Simulation summary

Calculations on EuScBi [I4/mmm] with r²SCAN+rVV10 yield a degree of elongation of the equilibrium particle shape of 1, a Wulff shape flatness of 1.27, an average surface energy of the equilibrium crystal shape of 0.80 J/m^2, a formation energy ΔE_f for a 5 nm crystallite of -0.665 eV per atom and an area fraction of {001} facets in the Wulff shape of 26 %.
Calculations on rhombohedral neodymium oxyfluoride with DFT (r2SCAN) yield a degree of elongation of the equilibrium particle shape of 1, a Wulff shape flatness of 1.55, a largest {hkl} Wulff area fraction of 57 %, an average surface energy of the equilibrium crystal shape of 0.68 J/m^2, a formation energy ΔE_f for a 5 nm crystallite of -4.019 eV per atom and an equilibrium morphology sphericity of 0.82.
Calculations on hexagonal gadolinium chloride with DFT (r2SCAN) yield a degree of elongation of the equilibrium particle shape of 3.05, a Wulff shape flatness of 1, an average surface energy of the equilibrium crystal shape of 0.16 J/m^2, a formation energy ΔE_f for a 5 nm crystallite of -2.566 eV per atom, an equilibrium morphology sphericity of 0.80 and an area fraction of {0001} facets in the Wulff shape of 0.0 %.
Calculations on Np2N2Se [P-3m1] with DFT (r2SCAN) yield a degree of elongation of the equilibrium particle shape of 1.17, a Wulff shape flatness of 1, an average surface energy of the equilibrium crystal shape of 0.89 J/m^2, a formation energy ΔE_f for a 5 nm crystallite of -1.648 eV per atom and an equilibrium morphology sphericity of 0.86.
Calculations on PrPdSn [P-62m] with DFT (r2SCAN) yield a degree of elongation of the equilibrium particle shape of 1, a Wulff shape flatness of 1.05, an average surface energy of the equilibrium crystal shape of 1.07 J/m^2, a formation energy ΔE_f for a 5 nm crystallite of -0.753 eV per atom and an equilibrium morphology sphericity of 0.95.
With DFT (r2SCAN), we obtain for ErAsSe [Pnma] a degree of elongation of the equilibrium particle shape of 1.06, a Wulff shape flatness of 1.69, a largest {hkl} Wulff area fraction of 50 %, an average surface energy of the equilibrium crystal shape of 0.59 J/m^2, a formation energy ΔE_f for a 5 nm crystallite of -1.528 eV per atom and an equilibrium morphology sphericity of 0.85.
With DFT (r2SCAN), we obtain for NpOS [P4/nmm] a degree of elongation of the equilibrium particle shape of 1, a Wulff shape flatness of 1.45, a largest {hkl} Wulff area fraction of 34 %, an average surface energy of the equilibrium crystal shape of 0.95 J/m^2, a formation energy ΔE_f for a 5 nm crystallite of -2.720 eV per atom and an equilibrium morphology sphericity of 0.91.
With DFT (r2SCAN), we obtain for melilite-type Ca2BeSi2O7 a degree of elongation of the equilibrium particle shape of 1, a Wulff shape flatness of 1, a largest {hkl} Wulff area fraction of 62 %, an average surface energy of the equilibrium crystal shape of 1.25 J/m^2, a formation energy ΔE_f for a 5 nm crystallite of -3.124 eV per atom and an equilibrium morphology sphericity of 0.94.
With DFT (r2SCAN), we obtain for CaRhF6 [R-3] a degree of elongation of the equilibrium particle shape of 1.14, a Wulff shape flatness of 1, an average surface energy of the equilibrium crystal shape of 0.30 J/m^2 and a formation energy ΔE_f for a 5 nm crystallite of -2.632 eV per atom.
With DFT (r2SCAN), we obtain for Eu2SF2 [P-3m1] a degree of elongation of the equilibrium particle shape of 1, a Wulff shape flatness of 1.09, a largest {hkl} Wulff area fraction of 82 %, an average surface energy of the equilibrium crystal shape of 0.47 J/m^2, a formation energy ΔE_f for a 5 nm crystallite of -3.334 eV per atom and an equilibrium morphology sphericity of 0.84.
With DFT (r2SCAN), we obtain for TiBH [R-3m] a degree of elongation of the equilibrium particle shape of 1, a Wulff shape flatness of 2.26, a largest {hkl} Wulff area fraction of 47 %, an average surface energy of the equilibrium crystal shape of 1.89 J/m^2, a formation energy ΔE_f for a 5 nm crystallite of -0.685 eV per atom and an equilibrium morphology sphericity of 0.82.
Calculations on perovskite LaErO3 with DFT (r2SCAN) yield a degree of elongation of the equilibrium particle shape of 1.04, a Wulff shape flatness of 1.04, a largest {hkl} Wulff area fraction of 63 %, an average surface energy of the equilibrium crystal shape of 1.19 J/m^2, a formation energy ΔE_f for a 5 nm crystallite of -3.681 eV per atom and an equilibrium morphology sphericity of 0.92.
With DFT (r2SCAN), we obtain for Ta8Nb2Hg4C5 [P-3m1] a degree of elongation of the equilibrium particle shape of 1, a Wulff shape flatness of 7.68, a largest {hkl} Wulff area fraction of 80 %, an average surface energy of the equilibrium crystal shape of 0.65 J/m^2, a formation energy ΔE_f for a 5 nm crystallite of -0.353 eV per atom and an equilibrium morphology sphericity of 0.49.
With DFT (r2SCAN), we obtain for Sr3GdRhO6 [R-3c] a degree of elongation of the equilibrium particle shape of 1.85, a Wulff shape flatness of 1, a largest {hkl} Wulff area fraction of 50 %, an average surface energy of the equilibrium crystal shape of 1.14 J/m^2 and a formation energy ΔE_f for a 5 nm crystallite of -2.642 eV per atom.
With r²SCAN+rVV10, we obtain for Gd2TeS2 [Immm] a degree of elongation of the equilibrium particle shape of 1.18, a Wulff shape flatness of 1.21, a largest {hkl} Wulff area fraction of 43 %, an average surface energy of the equilibrium crystal shape of 0.58 J/m^2, a formation energy ΔE_f for a 5 nm crystallite of -1.955 eV per atom and an equilibrium morphology sphericity of 0.86.